{"formula": "near-interfacial V_O defect with one F atom added, a-SiO2 on a-InGaZnO4", "case": "2.2 Å into the a-InGaZnO4 from interface 1", "xc": "r2SCAN meta-GGA", "remark": "one site in one model; shallow levels aren't counted", "stable defect charge from VBM to CBM of amorphous InGaZnO4 [e]": 1}
{"formula": "an O vacancy with added H and F near the interface of amorphous Al2O3 on amorphous InGaZnO4", "case": "0.7 Å into the amorphous InGaZnO4 from interface 2", "xc": "HISS", "remark": "one site in one model; shallow levels aren't counted", "stable defect charge from VBM to CBM of amorphous InGaZnO4 [e]": 2}